Calculated properties

| Compound | Symmetry | Functional | Bulk modulus B [GPa] |
|---|---|---|---|
| In2GaAl3P3As3 | Cm | PBEsol | 72 |